| formula | system | functional | remark | result |
|---|---|---|---|---|
| gas-phase dissociation MoCl3(OtBu) → MoCl2(OtBu) + Cl | - | PBE0-D3(BJ)//ωB97X-D3(BJ) | not checked against measurements | D_0 3.43 eV |
| gas-phase dissociative ionization e⁻ + c-C4H2F4 → C4H2F3 (SMILES F[C]1C=CC1(F)F) + F⁺ + 2 e⁻ | parent molecule: 3,3,4,4-tetrafluorocyclobutene | CCSD(T)//ωB97X-D3(BJ) | - | thermodynamic threshold (T = 0 K) 22.25 eV |